First-principles data

- TiNi3 intermetallic in I4/mmm: MEAM (force field) incompressibility 155 GPa
- TiIr2Al8 intermetallic in Immm, Pb dopant on an Al site (next to 7 Al, 3 Ir and 1 Ti), x_Pb = 2.5%: DFT (PBEsol) (remark: doubtful: the average over energy may be far from the value at the Fermi level itself, and can even change the other way) electronic DOS in a window of about ±0.4 eV centered on the Fermi energy 0.331 states/eV per atom